Relaxed structures from a DFT study of the etch step (*O)3Si(OH) + H2O(g) + H2O(g) → (*O)2Si(OH)2 + *OH + H2O(g) (H2O breaking the Si-O back bond, with a second H2O as the proton's relay) on amorphous SiO2 with 1.4 free OH per nm²

They can include metastable forms, forms that only their symmetry keeps from distorting, and reference structures, such as a clean host or a free molecule. Many lattices were held, and may come from another functional. Learned potentials proposed many of the starting structures, and made any amorphous part.

A slab (10 H, 59 O and 29 Si atoms), relaxed in r2SCAN+rVV10 with the first 34 atoms held:
98
Lattice="12.0481 0 0 -0.1842 12.0409 0 0 0 27.5" pbc="T T F"
H 6.495 8.504 6
H 1.397 2.37 6.221
H 5.891 4.253 6.189
H 11.44 11.547 6.235
O 0.269 11.591 6.618
O 0.771 2.226 6.933
O 8.161 3.645 7.092
H 10.633 4.226 7.212
Si 6.606 3.958 7.436
Si 6.571 8.685 7.449
Si 0.771 0.764 7.654
O 7.192 10.182 7.743
H 2.94 4.14 7.884
Si 9.444 3.98 8.027
O 5.941 2.668 8.148
O 7.549 7.546 8.092
O 5.076 8.57 8.086
O 2.237 0.405 8.21
O 6.488 5.182 8.481
O 9.145 0.083 8.704
O 11.695 0.874 8.784
O 9.067 5.368 8.81
O 3.884 10.753 8.875
O 9.703 2.679 8.951
Si 7.654 6.183 8.968
Si 7.948 10.878 9
Si 3.326 0.06 9.347
Si 10.2 1.178 9.301
Si 4.285 9.267 9.312
O 8.806 9.659 9.647
O 2.968 8.441 9.835
O 6.863 11.426 10.101
O 5.329 9.28 10.562
O 2.308 11.819 10.685
Si 2.93 4.264 9.358
O 2.954 5.865 9.483
O 4.483 1.149 9.652
Si 5.342 2.52 9.66
O 4.312 3.71 9.996
O 1.711 3.592 10.229
O 7.354 6.453 10.529
Si 2.864 7.02 10.579
O 6.52 2.652 10.781
O 10.335 1.04 10.884
Si 9.226 9.534 11.228
O 1.442 6.811 11.335
O 4.178 7.016 11.55
O 10.675 10.101 11.643
O 9.059 3.169 11.71
O 9.067 8.009 11.716
Si 7.077 11.536 11.682
Si 1.308 3.259 11.785
O 11.746 3.05 11.915
Si 7.755 7.092 11.95
Si 5.034 8.366 11.904
Si 10.363 2.21 12.008
Si 7.592 2.522 11.992
O 8.141 10.396 12.045
O 7.908 0.92 12.1
Si 2.066 0.253 12.19
O 2.081 1.897 12.262
O 6.469 7.932 12.514
O 5.776 11.466 12.629
O 0.365 11.844 12.555
O 1.712 4.578 12.696
Si 1.241 6.147 12.803
O 4.105 9.208 12.906
O 8.13 5.98 13.043
Si 11.395 10.659 12.999
O 2.893 11.587 13.263
O 10.179 1.408 13.38
O 11.793 6.19 13.436
O 7.1 2.981 13.457
O 0.281 9.428 13.512
O 2.034 7.227 13.755
Si 3.597 10.298 13.983
O 10.265 11.147 14.111
Si 9.266 0.296 14.216
Si 6.097 11.652 14.249
Si 1.29 8.54 14.427
O 7.713 11.338 14.36
Si 8.663 5.79 14.554
O 9.268 4.297 14.697
O 6.064 1.086 14.845
Si 7.215 2.251 14.941
O 9.804 6.892 14.945
O 2.484 9.529 14.916
O 4.904 10.725 14.873
Si 11.391 6.591 14.98
O 8.637 1.458 15.227
H 9.971 4.147 15.342
H 6.75 6.596 15.458
O 0.272 7.833 15.504
O 7.408 5.909 15.595
H 6.969 4.189 16.044
O 11.598 5.315 15.977
O 6.814 3.235 16.132
H 0.371 5.238 16.466

A slab (10 H, 59 O and 29 Si atoms), relaxed in r2SCAN+rVV10 with the first 34 atoms held:
98
Lattice="12.0481 0 0 -0.1842 12.0409 0 0 0 27.5" pbc="T T F"
H 6.495 8.504 6
H 1.397 2.37 6.221
H 5.891 4.253 6.189
H 11.44 11.547 6.235
O 0.269 11.591 6.618
O 0.771 2.226 6.933
O 8.161 3.645 7.092
H 10.633 4.226 7.212
Si 6.606 3.958 7.436
Si 6.571 8.685 7.449
Si 0.771 0.764 7.654
O 7.192 10.182 7.743
H 2.94 4.14 7.884
Si 9.444 3.98 8.027
O 5.941 2.668 8.148
O 7.549 7.546 8.092
O 5.076 8.57 8.086
O 2.237 0.405 8.21
O 6.488 5.182 8.481
O 9.145 0.083 8.704
O 11.695 0.874 8.784
O 9.067 5.368 8.81
O 3.884 10.753 8.875
O 9.703 2.679 8.951
Si 7.654 6.183 8.968
Si 7.948 10.878 9
Si 3.326 0.06 9.347
Si 10.2 1.178 9.301
Si 4.285 9.267 9.312
O 8.806 9.659 9.647
O 2.968 8.441 9.835
O 6.863 11.426 10.101
O 5.329 9.28 10.562
O 2.308 11.819 10.685
Si 2.929 4.264 9.358
O 2.95 5.865 9.484
O 4.483 1.15 9.652
Si 5.341 2.521 9.66
O 4.31 3.711 9.995
O 1.709 3.591 10.229
O 7.353 6.453 10.528
Si 2.864 7.02 10.579
O 6.519 2.657 10.781
O 10.334 1.039 10.883
Si 9.228 9.535 11.228
O 1.443 6.813 11.338
O 4.179 7.014 11.548
O 10.677 10.099 11.643
O 9.06 3.169 11.711
O 9.068 8.01 11.714
Si 7.077 11.537 11.681
Si 1.307 3.257 11.786
O 11.746 3.047 11.916
Si 7.756 7.092 11.949
Si 5.034 8.365 11.904
Si 10.362 2.209 12.008
Si 7.591 2.523 11.991
O 8.145 10.399 12.045
O 7.904 0.922 12.096
Si 2.066 0.253 12.19
O 2.082 1.897 12.262
O 6.47 7.931 12.514
O 5.777 11.462 12.629
O 0.365 11.844 12.554
O 1.709 4.578 12.694
Si 1.239 6.146 12.805
O 4.104 9.207 12.905
O 8.134 5.978 13.039
Si 11.397 10.658 12.998
O 2.893 11.585 13.262
O 10.175 1.405 13.379
O 11.79 6.19 13.436
O 7.102 2.981 13.459
O 0.285 9.425 13.509
O 2.032 7.224 13.759
Si 3.597 10.297 13.982
O 10.268 11.145 14.112
Si 9.269 0.294 14.219
Si 6.098 11.65 14.249
Si 1.29 8.54 14.428
O 7.715 11.338 14.359
Si 8.664 5.794 14.552
O 9.273 4.303 14.696
O 6.067 1.085 14.844
Si 7.219 2.25 14.941
O 9.802 6.9 14.941
O 2.484 9.528 14.917
O 4.904 10.723 14.873
Si 11.39 6.594 14.979
O 8.639 1.456 15.23
H 9.949 4.144 15.366
H 6.77 6.625 15.47
O 0.268 7.839 15.505
O 7.405 5.914 15.589
H 6.955 4.192 16.035
O 11.615 5.319 15.972
O 6.824 3.236 16.134
H 0.308 5.343 16.581
